Simulation summary

We ran LDA on Eu2GaAl3 (R-3m) and found that its net spin moment is 2.30 μB/atom. When MnCoPd6 (P4/mmm) is calculated with MACE-MPA-0 (machine-learned potential), the Hill shear modulus is 61.41 GPa, the Young's modulus (Voigt–Reuss–Hill average) is 161.9 GPa, the stiffness matrix element C11 is 197.6 GPa, the stiffness matrix element C12 is 126.8 GPa, the stiffness matrix element C13 is 124.1 GPa and the stiffness matrix element C33 is 192.8 GPa. When HgCd₂Te₃ (I4̄m2, tetragonal) ((001) biaxial strain, ε = -2.4%) is calculated with WC, the softest optical mode frequency at q = 0 (negative if unstable) is 25.29 cm^-1. When ordered Cd₀.₅Hg₀.₅Cl₂ (P4̄m2, tetragonal) is calculated with HSE06@PBE, the theoretical direct band gap is 3.195 eV. We ran SCAN on ordered Al₁.₅Ga₀.₅S₃ (R3, rhombohedral) (+1.5% [0001] uniaxial strain) and found that its theoretical Eg is 2.13 eV. When Zn₃Cd₃S₅Se (Pmm2, orthorhombic) is calculated with PBEsol, the longest Se–neighbour distance in the first coordination sphere is 2.692 Å. When Cs₃BrI₂ (C2/m, monoclinic) (under 1.5 GPa pressure) is calculated with PBEsol, the electron effective mass is 0.47 m_e. When W₃NbSi₄ (Pmm2, orthorhombic) is calculated with PBEsol, the E_form is -0.20 eV/atom.